{"compound": "monoclinic ordered Ru2Si0.5Ge0.5", "space_group": "P21/c", "system": "superlattice with 2/2 periodicity", "method": "r²SCAN", "average distance from Si to its 10 nearest neighbors [Å]": 2.579, "average distance from Ge to its 10 nearest neighbors [Å]": 2.633}